Simulation summary

When Pb4Sr4S4TeSe3 in R3m is calculated with WC (remark: doubtful: it includes the strain energy of another functional's geometry), the energy of mixing from SrPbSSe and SrPbSTe in the R3m structure is 9.429 meV/atom.